r²SCAN gives antiperovskite Ce3AlN in Pm-3m a shear modulus of 47.4 GPa, an elastic modulus (E) of 107 GPa, a Poisson's ratio of 0.12, a density ρ of 6.47 g/cm^3, a bulk modulus of 47.4 GPa and a universal anisotropy factor A_U of 0.03.